Simulation summary

KNa2LiRh2O6 (C2/m) was studied in DFT-HSE06, where its calculated direct band gap equals 1.53 eV.
Within DFT-r2SCAN, Na$_3$U$_2$NpS$_6$ (C2/m, No. 12) is found to have a mean net atomic charge of Na from Bader analysis of 0.87 e, a mean net atomic charge of U from Bader analysis of 1.91 e, a mean net atomic charge of Np from Bader analysis of 1.84 e and a mean net atomic charge of S from Bader analysis of -1.38 e.
CsKPdTe$_2$ (Imm2, No. 44) was studied in r²SCAN+rVV10, where its V/N equals 35.3 Å³/atom.
Within DFT-r2SCAN, HfNb$_4$Mo$_5$ (P4/mmm, No. 123) is found to have a Re(ε) at 633 nm of -4.5 and an imaginary part of the dielectric function at 633 nm of 19.
Within r²SCAN with spin–orbit coupling, CaZrTeO6 (P-31c) is found to have a valence-band spin splitting of 0.00 meV, a coefficient α of the SOC-induced valence-band spin splitting of 0.00 eV Å, a CB spin splitting of 0.00 meV and a k-linear conduction-band spin-splitting coefficient of 0.00 eV Å.
Within DFT-r2SCAN, Ti$_2$Rh$_3$Pt$_3$ (Pmmm, No. 47) is found to have a mean net atomic charge of Ti from Bader analysis of 1.63 e, a mean net atomic charge of Rh from Bader analysis of -0.35 e and a mean net atomic charge of Pt from Bader analysis of -0.74 e.
12R-PbI$_2$ (R$\bar{3}$m, No. 166) was studied in r²SCAN+rVV10, where its energy separation ΔE to the next valence band equals 0.30 eV.
Within DFT-r2SCAN, Yb$_2$Pd$_3$AuSi$_4$ (P$\bar{4}$m2, No. 115) is found to have a reflectivity at 450 nm of 43 %, a reflectivity at 550 nm of 53 %, a reflectivity at 633 nm of 60 % and a reflectivity at 650 nm of 60 %.